Formula; Symmetry; Functional; Remark; Result
Pd2CsSi2; I4/mmm; DFT-PBE; -; "D_calc 5.19 g cm⁻³; crystal binding energy relative to isolated atoms 3.79 eV atom⁻¹; DOS at E_F 0.45 per eV per atom"
InPbF7; P-1; DFT-HSE06; -; calculated smallest direct gap 3.92 eV
PdBa2H; Fd-3m; DFT-r2SCAN; -; "D_calc 5.22 g cm⁻³; formation energy with respect to competing phases 92 meV per atom; crystal binding energy relative to isolated atoms 3.09 eV atom⁻¹; DOS at E_F 0.66 per eV per atom"
Si(111) terminated with 2/3 N and 1/3 Br under −2% strain; -; LDA; counted from the hydrogen-terminated face; Δ(surface stress) 3.68 N/m